Computed values

With HSE06//r2SCAN+rVV10, we obtain for (111)-oriented bixbyite In2O3 with 6.8 oxygen atoms per nm² of its clean surface exchanged for fluorine at 2 F per O (periodic surface cell, 1.78 nm² in area) (remark: a rebuilt layer, which a real surface needn't reach) a highest occupied energy level in the top half of the slab with respect to vacuum of -8.62 eV and an E_CBM − E_vac for the slab's top half of -5.59 eV.